We ran mTASK on a (101̄0)-oriented surface of magnesium cadmium sulfide MgCd₂S₃ (P3̄m1, No. 164) (13.1 Å film) and found that its electron affinity is 4.30 eV. We ran HSE06 on the (11-20) surface of LaZrSbO6 (P312) (8.1 Å film) and found that its calculated smallest direct gap is 4.287 eV. When a neutral Ca vacancy in BaCaGeS4 (P21/m) (56-atom cell, from the pure elements) is calculated with PET-OMAD-S (machine-learned potential), the formation energy is 6.08 eV. We ran r²SCAN on Cr(Fe) in hexagonal iron monogermanide (P6/mmm, No. 191) (1 in 18) (remark: doubtful) and found that its net spin moment of the cell is 38.74 μB. We ran HSE06 on the (010) surface of Cd2ZnS2Te (Imm2) (6.3 Å film) and found that its ionization potential is 5.56 eV. We ran HISS+SOC on the indium lead fluoride In₂PbF₄ (I4/mmm, No. 139) and found that its calculated band gap is 1.19 eV. When a neutral Zr-on-Pd antisite in ZrCo4Pd (F-43m) (24-atom cell) is calculated with HSE06, the density of states within about 0.4 eV of the Fermi level is 0.468 states/eV per atom, the spin polarisation near the Fermi level is -13.80 %, the net spin moment of the cell is 27.45 μB and the largest spin moment on one atom is 2.047 μB. We ran r2SCAN+D3(BJ) on Se(S) in Zr₂PS₂ (R3̄m, No. 166) (1 in 14) and found that its lattice constant a is 3.678 Å, its lattice constant c is 26.77 Å, its mean distance from the doped site to its 3 nearest neighbours is 2.681 Å and its change in volume per atom is 0.537 %. When Zr2Ti2C3N (R-3m) is calculated with LDA, the density of states within about 0.2 eV of the Fermi level is 0.244 states/eV per atom. When Sc₃Rh₂In₄ intermetallic (P6̄, No. 174) is calculated with LDA, the density of states within about 0.4 eV of the Fermi level is 0.572 states/eV per atom. We ran HSE06 on CuBO2 (I-42d) and found that its calculated smallest direct gap is 3.086 eV. When a (0 0 1)-oriented surface of cesium mercury gallium selenide CsHg₂GaSe₄ (I222, No. 23) (9.1 Å film) is calculated with HISS, the calculated band gap is 3.11 eV. We ran r²SCAN on a (1 1 0)-oriented surface of rubidium silver rhodium chloride Rb₂AgRhCl₆ (Fm3̄m, No. 225) (7.0 Å film) and found that its surface energy is 0.30 J/m². When a (110) film of Cs2In2As2S (about 12 Å thick (on the ordered crystal's own axes), with Tl for the outermost Cs) is calculated with GGA-PBEsol, the mean distance to the nearest neighbour is 2.756 Å, the height between the outermost atoms is 10.98 Å and the distance from a replaced site to the nearest atom of the rest of the film is 2.963 Å. When In₂Ga₂PAs₃ (Pm, No. 6) is calculated with r²SCAN, the lattice constant a is 7.171 Å, the lattice constant b is 4.110 Å and the lattice constant c is 13.68 Å. We ran r²SCAN on a (0 1 0)-oriented surface of rubidium antimonide RbSb (P2₁/c, No. 14) (14.3 Å film) and found that its work function is 2.98 eV.